## VLi3S4 [#215]
r2SCAN+rVV10 shifted to the HSE06 gap results
refractive index in the long-wavelength limit: 2.02
electronic dielectric constant: 4.06
589 nm refractive index: 2.15
Abbe number V_d: 9.3
direct absorption onset at α = 1 μm⁻¹: 3.47 eV
calculated absorption onset energy minus bandgap: 0.49 eV

## CsYbP2O7 [P21/c]
r2SCAN shifted to the HSE06 gap results
refractive index in the long-wavelength limit: 1.53
electronic dielectric constant: 2.34
589 nm refractive index: 1.54
birefringence in the long-wavelength limit: 0.015
birefringence at 589 nm: 0.015
Abbe number V_d: 92

## Ca2Tl3Cl7 [#65]
r2SCAN shifted to the HSE06 gap + spin-orbit coupling results
refractive index in the long-wavelength limit: 1.89
electronic dielectric constant: 3.58
589 nm refractive index: 1.95
birefringence in the long-wavelength limit: 0.029
birefringence at 589 nm: 0.033
Abbe number V_d: 22

## AlLiRb2Cl6 [#225]
r2SCAN+rVV10 shifted to the HSE06 gap results
refractive index in the long-wavelength limit: 1.71
electronic dielectric constant: 2.94
589 nm refractive index: 1.73
Abbe number V_d: 52
direct absorption onset at α = 1 μm⁻¹: 6.01 eV
calculated absorption onset energy minus bandgap: 0.51 eV

## cesium dititanate [#12]
r2SCAN shifted to the HSE06 gap results
refractive index in the long-wavelength limit: 1.88
electronic dielectric constant: 3.53
589 nm refractive index: 1.92
birefringence in the long-wavelength limit: 0.117
birefringence at 589 nm: 0.123
Abbe number V_d: 34

## VF4 [Pnnm]
r2SCAN+U+rVV10 shifted to the HSE06 gap results
refractive index in the long-wavelength limit: 1.62
electronic dielectric constant: 2.61
589 nm refractive index: 1.64
birefringence in the long-wavelength limit: 0.172
birefringence at 589 nm: 0.184
Abbe number V_d: 35

## USr2K3Te6 [#12]
r2SCAN+rVV10 shifted to the HSE06 gap results
refractive index in the long-wavelength limit: 2.48
electronic dielectric constant: 6.14
589 nm refractive index: 2.49
birefringence in the long-wavelength limit: 0.121
birefringence at 589 nm: 0.280
direct absorption onset at α = 1 μm⁻¹: 1.57 eV

## CoICl [#33]
r2SCAN+U+rVV10 shifted to the HSE06 gap results
refractive index in the long-wavelength limit: 1.96
electronic dielectric constant: 3.83
589 nm refractive index: 2.04
birefringence in the long-wavelength limit: 0.075
birefringence at 589 nm: 0.094
Abbe number V_d: 14

## YPTe [#62]
r2SCAN shifted to the HSE06 gap results
refractive index in the long-wavelength limit: 3.68
electronic dielectric constant: 13.6
589 nm refractive index: 3.72
birefringence in the long-wavelength limit: 0.214
birefringence at 589 nm: 0.311
direct absorption onset at α = 1 μm⁻¹: 0.96 eV

## Fr3TcO4 [Pmn21]
r2SCAN+rVV10 shifted to the HSE06 gap results
refractive index in the long-wavelength limit: 1.86
electronic dielectric constant: 3.47
589 nm refractive index: 1.96
birefringence in the long-wavelength limit: 0.016
birefringence at 589 nm: 0.033
direct absorption onset at α = 1 μm⁻¹: 1.90 eV

## LiVTeO6 [P-31c]
r2SCAN shifted to the HSE06 gap results
refractive index in the long-wavelength limit: 2.23
electronic dielectric constant: 4.98
589 nm refractive index: 2.38
birefringence in the long-wavelength limit: 0.232
birefringence at 589 nm: 0.265
Abbe number V_d: 9.9

## NaBiSnS3 [P21/m]
r2SCAN shifted to the HSE06 gap + spin-orbit coupling results
refractive index in the long-wavelength limit: 3.08
electronic dielectric constant: 9.49
589 nm refractive index: 3.63
birefringence in the long-wavelength limit: 0.113
birefringence at 589 nm: 0.452
direct absorption onset at α = 1 μm⁻¹: 1.60 eV

## IrP2O7 [#2]
r2SCAN shifted to the HSE06 gap results
refractive index in the long-wavelength limit: 2.08
electronic dielectric constant: 4.33
589 nm refractive index: 1.58
birefringence in the long-wavelength limit: 0.210
birefringence at 589 nm: 1.528
direct absorption onset at α = 1 μm⁻¹: 1.83 eV

## CuInHfTe3 [Cmcm]
r2SCAN+rVV10 shifted to the HSE06 gap results
refractive index in the long-wavelength limit: 4.36
electronic dielectric constant: 19.0
589 nm refractive index: 4.71
birefringence in the long-wavelength limit: 0.593
birefringence at 589 nm: 0.831
direct absorption onset at α = 1 μm⁻¹: 0.47 eV

## LuRbF4 [#63]
r2SCAN shifted to the HSE06 gap results
refractive index in the long-wavelength limit: 1.41
electronic dielectric constant: 1.98
589 nm refractive index: 1.41
birefringence in the long-wavelength limit: 0.017
birefringence at 589 nm: 0.018
Abbe number V_d: 100

## Ca2SiSe4 [P21/m]
r2SCAN+rVV10 shifted to the HSE06 gap results
refractive index in the long-wavelength limit: 2.40
electronic dielectric constant: 5.76
589 nm refractive index: 2.53
birefringence in the long-wavelength limit: 0.048
birefringence at 589 nm: 0.046
Abbe number V_d: 14